| crystal | case | method | remark | result |
|---|---|---|---|---|
| amorphous mixed oxide of indium, gallium and zinc in the atomic proportions 2:3:1 | Ga atom (bonded to 5 O at 1.83 to 2.06 Å), sample 3, generated by quenching, no defect introduced | r²SCAN | such values missed their lab check; a learned potential made the glass | quadrupole coupling C_Q of ⁷¹Ga 8.3 MHz; field-gradient asymmetry η 0.65 |
| S solute atom in the [001]-tilt Σ5 (210) symmetric grain boundary of bcc W | one impurity atom per 0.90 nm² | GGA-PBEsol | the same calculation in r2SCAN missed its lab check | segregation energy from a substitutional site in bulk W (negative if bound) (most stable site) -3.15 eV |